Calculated properties

## δ′-niobium nitride, cadmium atom occupying a niobium lattice site, 1-in-18 replacement
PET-OMat-S (machine-learned potential) results
substitution energy: 3.81 eV

## Mo$_{3}$VSeTe$_{7}$ (P3m1), iodine atom occupying a tellurium lattice site (site 6 of 7), 1-in-21 replacement
r2SCAN+rVV10 results
substitution energy: -0.11 eV

## Pd$_{6}$NiAu$_{2}$Sn$_{6}$ (P3m1), indium atom occupying a tin lattice site (site 4 of 6), 1-in-18 replacement
DFT-PBEsol results
substitution energy: 0.00 eV

## PbB$_{2}$ZrO$_{6}$ (R-3), bismuth atom occupying a lead lattice site, 1-in-7 replacement
DFT (r2SCAN) results
substitution energy: 2.91 eV

## La$_{2}$Sn$_{5}$ (P2/m), potassium atom occupying a lanthanum lattice site (12-fold site), 1-in-8 replacement
DFT (r2SCAN) results
remark: doubtful
substitution energy: 2.34 eV

## Sn2GeSi11 (Cm), Ga substituting for Sn (site 1 of 2), 1 in 6
r2SCAN+rVV10 results
remark: doubtful
substitution energy: -0.41 eV

## B1 cadmium oxide, bismuth atom occupying a cadmium lattice site, 1-in-16 replacement
SevenNet-0 (machine-learned potential) results
substitution energy: 0.45 eV

## Mg2Pt9Sb (P4/mmm), Cd substituting for Mg, 1 in 8
DFT (LDA) results
remark: doubtful: it includes the strain energy of another functional's geometry
substitution energy: 1.77 eV

## Mg$_{2}$MnO$_{3}$ (C2/m), lithium atom occupying a magnesium lattice site, 1-in-8 replacement
AM05 results
remark: doubtful: it includes the strain energy of another functional's geometry
substitution energy: 0.86 eV

## H$_{6}$PNO$_{4}$ (I-42d), antimony atom occupying a phosphorus lattice site, 1-in-4 replacement
vdW-DF-cx results
remark: doubtful: it includes the strain energy of another functional's geometry
substitution energy: 5.03 eV

## Ni3Ti-type TiPd$_{3}$, vanadium atom occupying a titanium lattice site (site 2 of 2), 1-in-12 replacement
DFT (r2SCAN) results
remark: doubtful: the run may have ended in a false, metastable or unconverged electronic or spin state
substitution energy: 1.48 eV

## V$_{4}$SiSb$_{2}$ (C2/c), germanium atom occupying a silicon lattice site, 1-in-4 replacement
vdW-DF2 results
remark: doubtful: it includes the strain energy of another functional's geometry
substitution energy: 1.15 eV

## SnGe$_{2}$Si$_{7}$ (Imm2), gallium atom occupying a silicon lattice site (site 4 of 7), 1-in-35 replacement
r2SCAN+rVV10 results
remark: doubtful
substitution energy: 0.26 eV

## MgZnO2 (P2/m), N substituting for O (next to 4 Mg and 2 Zn), 1 in 16
DFT (r2SCAN) results
substitution energy: 5.49 eV

## Nb$_{3}$Au$_{2}$ (I4/mmm), chromium atom occupying a niobium lattice site (next to 5 Au and 9 Nb), 1-in-15 replacement
MACE-MPA-0 (machine-learned potential) results
substitution energy: 0.98 eV

## Y$_{5}$Ge$_{3}$ (P6$_{3}$/mcm), chromium atom occupying a germanium lattice site, 1-in-12 replacement
DFT (r2SCAN) results
substitution energy: 3.62 eV

## Ni$_{5}$GeSi (P4/mmm), bismuth atom occupying a germanium lattice site, 1-in-4 replacement
DFT-PBEsol results
substitution energy: 1.89 eV

## LaIrAl$_{6}$ (P4/mmm), germanium atom occupying an aluminum lattice site (9-fold site), 1-in-24 replacement
r2SCAN+SOC results
substitution energy: 0.49 eV

## Cu$_{3}$AsS$_{4}$ (P-43m), phosphorus atom occupying a copper lattice site, 1-in-12 replacement
PET-OMat-S (machine-learned potential) results
substitution energy: 0.98 eV

## PdPtSn (P-62m), bismuth atom occupying a tin lattice site (next to 6 Pd and 3 Pt), 1-in-9 replacement
SevenNet-l3i5 (machine-learned potential) results
remark: doubtful: it relaxed to a cell whose proportions differ from the given one's by over 8%
substitution energy: 1.05 eV

## Y$_{3}$Ir$_{2}$Ga$_{9}$ (C2/m), silicon atom occupying a gallium lattice site (8-fold site), 1-in-18 replacement
DFT-PBEsol results
substitution energy: 0.09 eV

## cubic zirconium nitride, yttrium atom occupying a zirconium lattice site, 1-in-16 replacement
DFT (r2SCAN) results
remark: doubtful
substitution energy: -0.03 eV

## Al$_{8}$C$_{3}$N$_{4}$ (R-3m), chlorine atom occupying a carbon lattice site (4-fold site), 1-in-12 replacement
hybrid DFT (HSE06) results
substitution energy: 1.77 eV

## Fe$_{2}$ZnAl (I4/mmm), tin atom occupying a zinc lattice site, 1-in-9 replacement
PET-OMat-S (machine-learned potential) results
substitution energy: 1.03 eV